We ran RPBE//r2SCAN+rVV10 on the ligand transfer F* + Al(CH3)3 → CH3* + AlF(CH3)2, which hands CH3 to a top Y atom (originally bonded to 8 F) on YF$_3$ surface with (010) orientation (lateral cell area of 1.66 nm²) (remark: r2SCAN+rVV10 missed its lab check on barriers; a higher saddle may lie on the way; a lower path may exist; the saddle may be that of another motion) and found that its E(TS) − E(adsorbed state) is 0.87 eV, its energy of the TS referenced to the separated reactants is 0.93 eV, its reverse activation energy from the adsorbed products is 0.63 eV and its highest overall barrier between any state and a later state, with the desorption step counted is 0.93 eV. We ran B2GP-PLYP-D3(BJ)//ωB97X-D3(BJ) on the gas-phase dissociative ionization e⁻ + Si(allyl)H3 → SiH3⁺ + allyl + 2 e⁻ (remark: not checked against measurements) and found that its thermochemical reaction threshold ΔE(0 K) is 11.04 eV. We ran r2SCAN ΔSCF on r2SCAN+rVV10 geometries on a surface N atom (bonded to H, N and Al; accepting 2 H bonds from N, donating an H bond to N; level with the adsorbate-free surface's top heavy atom) beside reacted XeF2 (split into Xe (with no bond to the surface), F (with no bond to the surface) and F (on Al)) on AlN(0001) with NH$_2$ (θ = 3/4) and NH$_3$ (θ = 1/4) coadsorbed on separate top-layer Al atoms (at a coverage of 1.00/nm²) (remark: its lab check passed, but had no case like this; the slab has an unscreened polarization field; the slab's own field lowers the top's lines by roughly 0.55 eV against the substrate's; other products may be lower) and found that its N 1s core-level binding energy (CLBE, from the surface's pre-adsorption vacuum level, aligned to one measured peak) is 402.12 eV, its N 1s BE shift from the substrate signal is 1.42 eV and its N 1s core-level shift excluding final-state screening, relative to the same line of the substrate is 0.60 eV. When isolated aluminum adatom on an unsupported 2H-WS$_2$ monolayer is calculated with HSE06 (remark: depends on the cell's size; not checked against measurements), the zero-charge defect formation energy, bulk fcc aluminum reservoir is 2.58 eV. We ran HSEsol on Sn on Hf's site in monoclinic HfO2 (P21/c) (in its lowest form at each charge) (remark: not checked against measurements) and found that its (+/0) thermodynamic transition level above the valence band edge is 0.12 eV, its dε(+1/0)/dP, referenced to the VBM is 0 meV/GPa and its pressure coefficient of E$_C$ − ε(+1/0) is 12 meV/GPa. We ran HSE06 ΔSCF on r2SCAN+rVV10 geometries on a Si atom (in C8H11O2Si; bonded to 2 O and C, and to O of the surface) of reacted SiPh(OMe)3 (split into C8H11O2Si (on O) and CH3O (on Si)) on dried non-crystalline SiO$_2$ with strained, surface-exposed Si and free OH at an areal density of 1.4 nm⁻² (at a coverage of 0.69/nm²) (remark: its lab check passed, but had no case like this; one small patch, and a learned potential made the glass; the surface is metastable, as it has a lower form; other products may be lower) and found that its Si 2p3/2 core-level binding energy (CLBE, from the surface's pre-adsorption vacuum level, aligned to one measured peak) is 106.81 eV and its Si 2p3/2 BE shift from the substrate signal is -2.05 eV. When the (10$\bar{1}$1) coherent twin boundary in hexagonal Os (P6$_3$/mmc, #194) is calculated with LDA on r2SCAN geometries (remark: not checked against measurements), the fault energy per unit area is 820 mJ/m². We ran CCSD(T)//ωB97X-D3(BJ) on the gas-phase dissociation PhEt → CH2Ph + CH3 (parent molecule: ethylbenzene) (remark: not checked against measurements) and found that its ΔE$_{diss}$(0 K) is 3.31 eV.